First-principles data

With r²SCAN+rVV10, we obtain for Na3LiPu2Te6 [C2/m] an average volume per atom of 30.9 Å³/atom.

With r²SCAN, we obtain for monoclinic Ir2Y2Ge [C2/c, no. 15] a maximum ρλ over the transport axes of 27.1 ×10⁻¹⁶ Ω m².